{"formula": "the first transition state in the aqueous cleavage of the Si-H bond of Si(OH)3-H by acid hydrolysis with H3O⁺", "case": "3 further explicit waters, etchant at 1 mol/L, associative path; at this point: Si-O forms and H transfer", "xc": "ωB97M-V/SMD//B3LYP-D4", "Si-H Wiberg bond order (bond to the leaving group)": 0.85, "intrinsic atomic orbital charge on the central Si [e]": 1.68, "intrinsic atomic orbital charge on the leaving H [e]": -0.20, "Si-O Wiberg bond order (forming bond)": 0.10}
{"formula": "non-polar orthorhombic (Pbcn) Hf0.75Zr0.25O2 with Mg on 3.12% of the cation sites and compensating vacancies on 1.56% of the O sites", "case": "stress-free, one quasi-random Hf23Zr8MgO63 cell", "xc": "r²SCAN+rVV10", "mean Bader charge of Mg [e]": 1.76, "mean Bader charge of Hf [e]": 2.73, "mean Bader charge of Zr [e]": 2.69, "mean Bader charge of O [e]": -1.37}
{"formula": "paraguanajuatite (bismuth(III) selenide)", "case": "P dopant on a Se site, on the 6c site with 3 Bi neighbours at a mean 2.85 Å", "xc": "r²SCAN+rVV10", "distance from the P atom to its nearest neighbour, Se (charge +5) [Å]": 2.26, "displacement of the P atom from the lattice site (charge +5) [Å]": 2.28}
{"formula": "wurtzite gallium(III) nitride", "case": "Sn dopant on a Ga site neighboring a missing Ga atom, charge +1, spin 3/2, about Cs symmetry, nucleus: Ga with 4 N at 1.93 to 1.95 Å, 1.93 Å from the atom with the most spin, mean of 2 alike, the higher in isotropic coupling's size of 2 such", "xc": "DFT-HSE06", "remark": "the ground state is unsure; the isotropic part lacks core polarization", "isotropic ⁶⁹Ga hyperfine coupling a [MHz]": -35.1, "axial ⁶⁹Ga hyperfine coupling b (A∥ = a + 2b) [MHz]": -0.29}
{"formula": "gallium aluminum phosphide Ga3AlP4", "sg": "No. 215", "case": "Hf dopant on an Al site, an ordered alloy", "xc": "DD-RSH-CAM", "remark": "this method missed its lab check on levels", "zero phonon line (hole capture at charge 0) [eV]": 1.77, "relaxation energy (hole capture at charge 0) [eV]": 0.09, "emission peak if radiative (hole capture at charge 0) [eV]": 1.68, "emission width at 300 K (hole capture at charge 0) [eV]": 0.16}
{"formula": "the reaction Ni(CH2CHCH2)(Cp)* + H* → Ni(Cp)* + CH3CHCH2* on Ni(111)", "xc": "r²SCAN+rVV10//rev-vdW-DF2", "remark": "the same calculation in rev-vdW-DF2 missed its lab check; the program warned about an electronic state; the path may rise further; only an estimate, as no saddle converged", "activation barrier from the separately adsorbed reactants [eV]": 0.97}
{"formula": "ferroelectric LiTaO3", "sg": "R3c", "case": "Ag on Ta's site", "xc": "DD-RSH-CAM", "distance from the Ag atom to its nearest neighbour, O (charge +4) [Å]": 1.92, "displacement of the Ag atom from the lattice site (charge +4) [Å]": 0.25, "distance from the Ag atom to its nearest neighbour, O (charge +3) [Å]": 1.93, "displacement of the Ag atom from the lattice site (charge +3) [Å]": 0.17, "distance from the Ag atom to its nearest neighbour, O (charge +1) [Å]": 1.91, "displacement of the Ag atom from the lattice site (charge +1) [Å]": 0.30}
{"formula": "polar orthorhombic (Pca21) Hf0.5Zr0.5O2 with Al on 6.25% of the cation sites and F on 3.12% of the anion sites", "case": "stress-free, one quasi-random Hf15Zr15Al2O62F2 cell", "xc": "DFT (LDA)", "remark": "not checked against measurements", "lattice constant a [Å]": 5.201, "lattice constant b [Å]": 4.975, "lattice constant c [Å]": 5.008}
{"formula": "gas-phase reaction WCl5 + Si(OSiH3)3 → WCl4 + SiCl(OSiH3)3", "case": "second reactant: a molecular model of an E′ centre, which is a threefold Si with an unpaired electron; surface modeled: silica", "xc": "ωB97X-D3(BJ)", "Hirshfeld charge on the W in the first product [e]": 0.48, "Si-Cl distance (new bond in the second product) [Å]": 2.06, "Si-Cl Mayer bond order (new bond in the second product)": 1.12, "Hirshfeld charge on the Si at the reaction site in the second product [e]": 0.57}
{"formula": "4H-SiC", "sg": "P63mc", "case": "Sc on Si's site next to interstitial C, on the quasi-cubic site of Si, net spin 1 μB at charge 0 and 0 μB at charge -1, in a metastable form at charge -1", "xc": "HISS + one-dimensional multiphonon theory with HSE06 coupling", "remark": "from an extrapolated curve; other routes probably dominate; such values missed their lab check badly, and real capture can be far faster", "direct multiphonon capture cross-section at 300 K (hole capture at charge -1) [cm²]": 1.1e-21}
{"formula": "wurtzite aluminum nitride", "case": "Sc dopant on an Al site neighboring a missing N atom, charge 0, spin 1/2, about Cs symmetry, nucleus: Sc with 4 N at 2.08 to 2.88 Å, part of the defect and with the most spin", "xc": "PBEsol on HSE06 geometries", "remark": "not checked against measurements", "quadrupole coupling eQVzz/h of ⁴⁵Sc [MHz]": 25.5}
{"formula": "Hf diffusion along the coincidence interface of Cu(111) with Si-terminated 3C-SiC(111)", "case": "matched at 13:9 surface cells, rotated by 13.9°, SiC strained by -1.4% and -1.4%", "xc": "DFT-r2SCAN", "remark": "this method missed its lab check; an idealized interface", "activation energy including any defect formation (along [-101]) [eV]": 2.01, "activation energy including any defect formation (along [1-21]) [eV]": 2.01, "activation energy in the easiest direction minus the bulk's [eV]": 0.36, "activation energy in the easiest direction minus the bulk's, plus the segregation energy [eV]": -0.57}
{"formula": "reaction H2O* → OH* + H* on Si-terminated IrSi(011) (axes b < a < c) precovered with 5.1 OH per nm²", "case": "1.57 nm² cell", "xc": "optB88-vdW//rev-vdW-DF2", "remark": "the same calculation in rev-vdW-DF2 missed its lab check on clean surfaces' barriers; the layer rearranges into a higher form than its reference, and a lower one may exist", "reverse activation barrier from the separately adsorbed products [eV]": 0.99}
{"formula": "amorphous Ga-Zn mixed oxide with a molar Ga-to-Zn ratio of 1:1", "case": "O atom (bonded to 1 Ga and 3 Zn at 1.89 to 2.08 Å), defect-free, quenched sample 4", "xc": "DFT-r2SCAN", "remark": "such values missed their lab check; a learned potential made the glass", "quadrupole coupling C_Q of ¹⁷O [MHz]": -2.78, "field-gradient asymmetry η": 0.26}
{"formula": "reaction Al(acac)I2* → AlI2* + acac* on Al/Cu-terminated θ-CuAl2(101)", "case": "acac: acetylacetonate", "xc": "RPBE//rev-vdW-DF2", "remark": "this method puts whole depositions too far uphill", "reaction energy (each species adsorbed separately) [eV]": -0.49}
{"formula": "α-cristobalite SiO2(101) with a single-silanol surface concentration of 4.9 × 10¹⁴ cm⁻²", "case": "reaction O-AsCl2* + H2O → O-AsCl(OH)* + HCl (co-reactant's ligand exchange; following O-H* + AsCl3 → O-AsCl2* + HCl; the grafted As is bonded to one O of the surface), 1.63 nm² cell", "xc": "HSE06-D3(BJ)//r²SCAN+rVV10", "lowest unoccupied level of the slab (after the step, with any gaseous product gone, relative to vacuum) [eV]": -1.86}
{"formula": "In2O3 with an amorphous structure", "case": "O atom (bonded to 3 In; 3.60 Å from the defect) at an O vacancy holding one H (charge +1; as H on metal; the missing O was bonded to 4 In; nearest metals In at 2.2 Å, In at 2.3 Å, In at 2.3 Å, In at 2.6 Å and In at 3.9 Å)", "xc": "DFT-r2SCAN", "remark": "such values missed their lab check; a learned potential made the glass", "quadrupole coupling C_Q of ¹⁷O [MHz]": 4.97, "field-gradient asymmetry η": 0.33}
{"formula": "amorphous In-Zn mixed oxide with a molar In-to-Zn ratio of 1:1", "case": "Zn atom (bonded to 4 O; 3.48 Å from the defect) at an O vacancy (charge 0; the missing O was bonded to 1 In and 2 Zn; nearest metals Zn at 1.4 Å, Zn at 1.7 Å, In at 1.9 Å, Zn at 3.4 Å and Zn at 3.5 Å)", "xc": "HSE06 on r²SCAN geometries", "remark": "such values missed their lab check; a learned potential made the glass", "quadrupole coupling C_Q of ⁶⁷Zn [MHz]": 21.8}
{"formula": "magnesium zinc oxide MgZnO2", "sg": "No. 26", "case": "Al in an interstitial position, an ordered alloy", "xc": "DFT-HSE06", "remark": "a lower state may be missing; the host's gap may be too narrow; this method missed its lab check", "transition level above valence band (+3/+1) [eV]": 3.23, "transition level below conduction band (+3/+1) [eV]": 0.63}
{"formula": "thermal ALD of CuAl on Al/Cu-terminated η2-CuAl(001) (axes b < c < a) from Cu(acac)2, then AlCl3, then H2", "case": "doses: 10 Pa for 2 s then 100 Pa for 10 s then 100 Pa for 10 s, with 5 s purges, acac: acetylacetonate", "xc": "a mean-field microkinetic model on rev-vdW-DF2 (worse than guessing on published processes)", "remark": "this model missed its lab check; growth from the precursor alone may be false; the precursor already loosens a ligand as it lands; the model has no sink for the precursor's carbon, so any that stays limits growth; saturation is unsure, as dense layers rebuild the surface; no growth of CuAl; that may be false, as this functional puts deposition too far uphill", "net Al growth per cycle (400 °C) [atoms/nm²]": 0.00, "net Cu growth per cycle (400 °C) [atoms/nm²]": 0.00}
{"formula": "Si(111) bearing one F per top Si atom, following adsorption of 10.4 F per nm²", "case": "reaction F(g) → F(surface), 1.15 nm² cell", "xc": "HSE06//r²SCAN+rVV10", "remark": "r2SCAN+rVV10 missed its lab check on metals; a rebuilt layer, which a real surface needn't reach", "mean reaction energy (from zero up to this coverage) [eV]": -4.69}
{"formula": "5-fold site of α-AlF3(01-12)", "case": "ligand transfer F* + TiCl4 → Cl* + TiFCl3, which hands Cl to a top Al atom (originally bonded to 5 F; already with 2 Cl in place of as many F), 1.92 nm² cell", "xc": "r²SCAN+rVV10", "remark": "not checked against measurements; other bonds change too; the ligand ends on another atom", "reaction energy (from the separated reactants to the separated products) [eV]": 0.04}
{"formula": "amorphous Al2O3 on amorphous InGaZn4O7", "case": "O atom (bonded to 3 Al at 1.80 to 1.83 Å; 4.6 Å from the defect's centre; 0.2 Å into the amorphous Al2O3 from the interface) at an O vacancy (charge 0; 2.2 Å into the amorphous InGaZn4O7 from the interface) in a stack", "xc": "HSE06 ΔSCF", "remark": "atoms' shifts narrowly missed their lab check; one small model of the interface", "core-level O 1s binding-energy shift (relative to the mean line inside the amorphous Al2O3 without the defect) [eV]": 1.05}
{"formula": "cubic SrTiO3 (Pm-3m) with a 12.5% Ce fraction on the Ti sublattice (2.1×10²¹ cm⁻³)", "case": "periodic array of neutral dopants, at the undoped r2SCAN lattice, no spin-orbit coupling", "xc": "TASK on r²SCAN geometries", "remark": "not checked against measurements; forms that distort the whole host were lower", "shift on doping of the lowest level into which the conduction band edge splits [eV]": 0.091, "spectral weight of the lowest level into which the conduction band edge splits [%]": 62, "shift on doping of the second-lowest level into which the conduction band edge splits [eV]": 0.708, "spectral weight of the second-lowest level into which the conduction band edge splits [%]": 33}
{"formula": "bare GaAs(111)A-(2×2)", "case": "reaction Zn(C2H5)2(g) → ZnC2H5* + C2H5* (dissociative adsorption; ZnC2H5 goes to the As atom and C2H5 to the Ga atom) at two bonded surface atoms (bare Ga and bare As), 1.66 nm² cell", "xc": "r²SCAN+rVV10", "remark": "this method missed its lab check on barriers; no saddle was found; the barrier from the intact adsorbed state is unknown", "activation barrier (from the start of the path) [eV]": 0.00}
{"formula": "sphalerite zinc(II) selenide", "case": "missing Zn atom, net spin 1 μB at charge -1 and 0 μB at charge -2", "xc": "DFT-HSE06", "mass-weighted displacement ΔQ between the charge states (-1/-2) [amu^½ Å]": 3.53, "largest displacement of an atom between the charge states (-1/-2) [Å]": 0.20}
{"formula": "parallel bilayer of H-WTe2 on SnS2 in AbC AbA stacking", "case": "sites lettered from the bottom, anions in capitals, strained to a common lattice", "xc": "rev-vdW-DF2", "remark": "not checked against measurements; rough, as the gap is nearly or fully closed", "valence band maximum relative to the vacuum above [eV]": -4.979, "conduction band minimum relative to the vacuum above [eV]": -4.954}
{"formula": "amorphous indium gallium zinc oxide with an atomic ratio of In:Ga:Zn = 3:2:1", "case": "In atom (bonded to 5 O; 3.34 Å from the defect) at an O vacancy with two H 2.1 and 4.1 Å away (charge +2; as one H on metal and a hydroxyl; the missing O was bonded to 1 In and 2 Ga; the metals nearest to the vacant site are Ga at 2.4 Å, In at 2.5 Å, Ga at 2.6 Å, In at 3.2 Å and In at 3.3 Å)", "xc": "LAK on r²SCAN geometries", "remark": "such values missed their lab check, which had only other elements; a learned potential made the glass", "quadrupole coupling C_Q of ¹¹⁵In [MHz]": -202}
{"formula": "amorphous In-Zn mixed oxide with a molar In-to-Zn ratio of 5:1", "case": "O atom (neighbours Zn at 2.00 Å (which has 5 O), Zn at 2.02 Å (4 O), Zn at 2.16 Å (5 O), In at 2.18 Å (5 O); 2.75 Å from the defect) at an O vacancy (charge 0; the missing O was bonded to 3 In; nearest metals In at 1.8 Å, In at 1.9 Å, In at 2.2 Å, Zn at 3.4 Å and Zn at 3.5 Å), 1 eV broadening, energy scale calibrated to ZnO's measured peak", "xc": "r²SCAN with half a core hole", "remark": "such values missed their lab check; a learned potential made the glass; it may ionize in a larger cell; includes a lasting rearrangement of the glass", "onset of the O K-edge absorption (where the cross-section reaches 0.25 Mb) [eV]": 531.29, "centroid of the O K-edge absorption (over 528 to 548 eV) [eV]": 538.40, "peak energy of the O K-edge absorption (1st of 3 peaks) [eV]": 534.6, "peak energy of the O K-edge absorption (2nd of 3 peaks) [eV]": 537.8, "peak energy of the O K-edge absorption (3rd of 3 peaks) [eV]": 541.4}
{"formula": "bare Rh(111)", "case": "ordered monolayer of the phosphonic acid C6H2F5O3P (R-PO(OH)2 → RPO3H* + ½ H2, R = pentafluorophenyl), 2.68 molecules per nm², 1 per cell", "xc": "r²SCAN+rVV10 on rev-vdW-DF2 geometries", "remark": "this kind of calculation missed its lab check; such changes were mostly too negative", "change in work function on coating [eV]": -0.48}
{"formula": "m-zirconium dioxide", "case": "As dopant on an O site, on the O site with 3 Zr neighbours at a mean 2.09 Å, net spin 1 μB at charge +6 and 0 μB at charge +5, in a metastable form at charge +6", "xc": "DFT-r2SCAN", "remark": "it has rearranged away from the named sites; one charge is never the lowest (negative U); an unsure charge correction; one charge would lose its carrier to a band; from an extrapolated curve; such values missed their lab check", "relaxation energy (charge +6, from the geometry of charge +5) [eV]": 0.84, "Huang Rhys factor (charge +6, from the geometry of charge +5)": 21}
{"formula": "N substituting for O, with H added, near the a-Al2O3/a-InGa3Zn2O8 interface", "case": "6.3 Å into the amorphous InGa3Zn2O8 from interface 1", "xc": "DFT-r2SCAN", "remark": "one site in one model; includes a wider rearrangement of the stack; an unsure charge correction; the passivant doesn't stay bonded at the defect; not checked against measurements", "passivation reaction energy (negative if exothermic) exchanging atoms with H2 molecules (Fermi level at mid-gap of amorphous InGa3Zn2O8) [eV]": -1.48}